Simulation summary

| formula | symmetry | system | functional | remark | result |
|---|---|---|---|---|---|
| the reaction Si(CH3)3* → Si(CH3)2* + CH3* on Ru(0001) | - | - | r2SCAN+rVV10//rev-vdW-DF2 | not checked against measurements | reaction energy at infinite separation of the adsorbed species -0.56 eV |
| gas-phase dissociative ionization e⁻ + MeCHO → HCO + CH3⁺ + 2 e⁻ | - | parent molecule: acetaldehyde | r2SCAN-D4//ωB97X-D3(BJ) | - | thermochemical threshold at 0 K 13.48 eV |
| InGaZnO4 | P2/m | Zn vacancy defect complexed with Mg incorporated on the Zn sublattice, S = 1/2 center in charge state -1, symmetry close to C1, host with ordered rows of Ga and Zn | PBEsol on HSE06 geometries | this charge is never the stable one | total spin population on the Ga atoms -0.01 electrons; total spin population on the In atoms 0.00 electrons; total spin population on the Mg atoms 0.00 electrons; total spin population on the O atoms 0.98 electrons; total spin population on the Zn atoms 0.04 electrons |
| gaseous MnI | - | name: manganese monoiodide | binary-encounter-Bethe (BEB) theory on Hartree-Fock orbitals with an ωB97M-V threshold | not checked against measurements; Hartree-Fock's electronic state may differ from DFT's | electron-impact total ionization cross section (TICS) at 8 eV 0.0870 Å²; electron-impact total ionization cross section (TICS) at 10 eV 0.678 Å²; electron-impact total ionization cross section (TICS) at 12 eV 2.08 Å²; electron-impact total ionization cross section (TICS) at 15 eV 4.07 Å²; electron-impact total ionization cross section (TICS) at 20 eV 6.32 Å²; electron-impact total ionization cross section (TICS) at 30 eV 8.63 Å² |
| gas-phase ion-pair formation e⁻ + YH(NHMe)2 → Y(NHMe)2⁺ + H⁻ + e⁻ | - | - | B2GP-PLYP-D3(BJ)//ωB97X-D3(BJ) | not checked against measurements | thermochemical threshold at 0 K 7.72 eV |
| Mg2Ni3Si | R-3m | - | RPBE | not checked against measurements | ρλ along the a axis at constant λ 29.9 ×10⁻¹⁶ Ω m²; ρ₀λ product along c (constant mean free path approximation) 9.32 ×10⁻¹⁶ Ω m²; (ρ₀λ)_avg, average over transport directions, constant mean free path 17.2 ×10⁻¹⁶ Ω m² |
| the gas-phase ion-pair formation e⁻ + ZrCl4(NH3) → ZrCl3(NH3)⁺ + Cl⁻ + e⁻ | - | - | B2GP-PLYP-D3(BJ)//ωB97X-D3(BJ) | not checked against measurements | thermochemical threshold at 0 K 7.48 eV |
| 4H-SiC | P63mc | O incorporated on the C sublattice, 4H, q = 0, C site (4 × Si at 1.89 Å) | r²SCAN | such values missed their lab check; the frozen core may make Si's shifts 10 to 20% too large | initial-state Si 2p core-level shift (CLS) in binding energy vs. pristine bulk, mean over 2 atoms 1.7 Å from the defect centre 0.50 eV; initial-state ΔEB(Si 2p), defective minus perfect crystal, for a single atom 2.4 Å from the defect centre (lower signed value of 2 site types there) 0.01 eV; Si 2p BE shift vs. defect-free bulk in the initial-state approximation (single atom 2.4 Å from the defect centre, higher-valued of 2 environments at this distance) 0.07 eV; initial-state Si 2p core-level shift (CLS) in binding energy vs. pristine bulk, mean over 2 atoms 3.0 Å from the defect centre 0.06 eV; initial-state Si 2p core-level binding energy shift relative to the pristine crystal for an atom 3.4 Å from the defect center 0.02 eV; initial-state Si 2p core-level binding energy shift relative to the pristine crystal for an atom 4.4 Å from the defect center 0.11 eV |
| GaMe3 adsorbed on Si(100)-(2×1), with one OH and one H on each dimer, and every OH on the same side of the row | - | undissociated, 0.85 molecules/nm² | RPA@PBEsol//r2SCAN+rVV10 | not checked against measurements | adsorption energy, negative when adsorption is favourable -0.72 eV |
| symmetric Σ5 [001] tilt grain boundary on the (310) plane of CsCl-type RuAl containing Mg in place of Ru | - | solute coverage of 1.18 nm⁻² | GGA-PBEsol | not checked against measurements | energy of segregation from the same kind of site in bulk RuAl to the most stable site (negative if bound) -1.16 eV |
| CuAu-type In0.5Ga0.5As | - | As self-interstitial, In and Ga in alternate (001) planes (the real alloy is mostly random), charge +1, atom: As with 1 Ga at 2.33 Å and 2 As at 2.44 Å, part of the defect | PBEsol ΔSCF on r2SCAN geometries | such values missed their lab check; one k-point can split like atoms by about 0.3 eV | As 3d core-level shift relative to the perfect crystal 0.55 eV |
| clean m-HfO2(001) | - | surface Hf atom (bonded to 5 O, and to S of the adsorbate; 0.8 Å below the adsorbate-free surface's top heavy atom) beside reacted EtSH (split into C2H5S (on Hf) and H (on O)), θ = 0.95 nm⁻² | r2SCAN ΔSCF on r2SCAN+rVV10 geometries | its lab check passed, but had no case like this; the surface is metastable, as it has a lower form; other products may be lower; less sure for a transition metal in a compound | Hf 4f7/2 binding energy shift relative to the substrate peak -0.18 eV; initial-state contribution to the Hf 4f7/2 core-level shift relative to the substrate peak -0.20 eV; core-hole screening contribution to the Hf 4f7/2 BE shift relative to the substrate signal 0.02 eV |
| As in place of one Si atom in the top plane of the Si-terminated C49-TiSi2(021) surface | - | axes a < c < b | RPBE on rescaled rev-vdW-DF2 geometries | the same calculation in rev-vdW-DF2 missed its lab check on pure metals; the real surface would probably be partly covered by its own adatoms | E_subst for As replacing Si, with μ(As) = E(AsH3, gas) − (3/2)E(H2, gas) and μ(Si) = E(solid Si) per atom -1.37 eV; segregation energy E_seg with respect to the same type of site at a depth of 5.4 Å (negative if this site is favoured) -1.35 eV |
| Co(0001), with a full layer of H in fcc hollows | - | band of the in-plane vibration of H bonded to three Co (mixed with the up-and-down vibration of H bonded to three Co; the highest in wavenumber of 4 such; 6 modes per cell), 0.8 nm² supercell | rev-vdW-DF2 | such values missed their lab check in r2SCAN+rVV10 | intensity-weighted mean harmonic frequency 1182 cm-1 |
| atomic boron overlayer on the nickel (111) surface | - | 0.85 nm² surface supercell | optB88-vdW//rev-vdW-DF2 | not checked against measurements; the surface itself rearranges; at best metastable in rev-vdW-DF2; may be far too high, as forms that rebuild the surface were set aside; the thin slab's top layer has slid | ΔEf per adsorbate at 11.8 nm^-2 vs. BH3(g) and H2(g), mean -1.15 eV; ΔEf per adsorbate at 14.2 nm^-2 vs. BH3(g) and H2(g), mean -1.09 eV |
| hydroxylated α-Al2O3(0001), with 15.3 bridging OH per nm² | - | Ru atom (in C7H9Ru; bonded to 5 C, and to 3 O of the surface) of the adsorbed product of the step O-H* + Ru(EtCp)2 → O-Ru(EtCp)* + EtCpH, coverage 0.73 per nm² | r2SCAN+rVV10 | the product may have lower forms | minimum bond distance r_min(Ru–C) 2.09 angstrom; max. Ru-C bond distance 2.15 angstrom; minimum adsorbate–substrate bond length d(Ru–O) 2.06 angstrom; distance from Ru to the farthest surface O atom bonded to it 2.25 angstrom; height above the topmost non-hydrogen atom of the adsorbate-free surface 1.6 angstrom |
| the reaction cod* + O* → cyclo[CH2CH2CHCHCH2CHCHCH]* + OH* on Cu(111) | - | cod: 1,5-cyclooctadiene | RPBE//rev-vdW-DF2 | - | reaction barrier referenced to the separately adsorbed reactants 0.90 eV |
| surface reaction Ta(NH2)F5(ads) + H(ads) → Ta(NH2)F4(ads) + HF(ads) on N-terminated ε-TaN(10-11) | - | - | rev-vdW-DF2 | this method missed its lab check; a bond is so stretched that an adsorbate may be little more than its pieces; freeing the products takes more than this barrier; the barrier may be far too high, as the path may not begin at the reactant's lowest pose; the path may not begin at the reactant's pose; only an estimate, as no saddle converged; a reactant or product has no intact minimum | reaction barrier referenced to the separately adsorbed reactants 1.52 eV |
| an isolated pair of neutral Mg and Hf atoms | - | lowest electronic state found, classical scattering by the repulsive part of the potential, by centre-of-mass energy | scalar-relativistic Hartree-Fock | not checked against measurements | σMT(E = 100 eV) 3.89 Å²; σMT(E = 300 eV) 2.23 Å²; σMT(E = 1000 eV) 1.13 Å²; σMT(E = 3000 eV) 0.567 Å² |
| SiFN(CH3)2(ads) → SiN(CH3)2(ads) + F(ads) on Si-terminated tetragonal WSi2(112) | - | - | RPBE//rev-vdW-DF2 | - | forward activation barrier from the adsorbed reactant 0.71 eV |
| Ir-doped W(110) (one substitutional Ir in the topmost layer) | - | - | BEEF-vdW on rescaled rev-vdW-DF2 geometries | the same calculation in rev-vdW-DF2 missed its lab check on pure metals | substitutional formation energy E_form (Ir supplied by solid iridium, W removed to solid tungsten) -0.63 eV; segregation energy E_seg with respect to the same type of site at a depth of 4.4 Å (negative if this site is favoured) -1.36 eV |
| isolated neutral Mg–Se atom pair | - | lowest state found, impact parameter b = 0, vs. Ecm | scalar-relativistic r2SCAN | not checked against measurements | minimum interatomic separation R_min in a collision at 1 eV 1.758 angstrom; minimum interatomic separation R_min in a collision at 3 eV 1.663 angstrom; minimum interatomic separation R_min in a collision at 10 eV 1.469 angstrom; minimum interatomic separation R_min in a collision at 30 eV 1.207 angstrom; minimum interatomic separation R_min in a collision at 100 eV 0.910 angstrom; minimum interatomic separation R_min in a collision at 300 eV 0.689 angstrom |
| reaction 2 Zn(C2H5)2(g) + MoO2F2(g) → Mo(s) + 2 Zn(C2H5)F(g) + C2H4(g) + 2 CO(g) + 3 H2(g) | - | - | optB88-vdW//rev-vdW-DF2 | this method missed its lab check, putting depositions too far uphill | electronic contribution to the reaction energy 4.32 eV; ΔG at 200 °C with each gas at 1 bar 0.48 eV; ΔG at 300 °C with each gas at 1 bar -0.18 eV; ΔG at 400 °C with each gas at 1 bar -0.84 eV |
| amorphous SiO2 with 4.1 OH per 100 Å² of surface | - | pentakis(dimethylamido)tantalum adsorbed, 1.45 nm² periodic slab, gas held at 10 Pa | transition-state theory on r2SCAN+rVV10 | not checked against measurements; one patch of a glass that a learned potential made; the slab has a lower form | log10(θ) at adsorption-desorption equilibrium for the intact molecule, 250 °C, reactions ignored -4.4 |